Within RPBE, AsSbSe<sub>3</sub>(010) surface (P2<sub>1</sub>/c, No. 14) is found to have an E<sub>ad</sub> of H using RPBE of 1.08 eV.